r2SCAN+rVV10 run on CuGa5Te8 (No. 111) finished: bulk over shear modulus = 1.70, longitudinal sound speed = 3.49 km/s, transverse sound speed = 2.00 km/s, mean sound speed = 2.22 km/s, Debye temperature = 214 K, minimum lattice thermal conductivity = 0.43 W/(m K)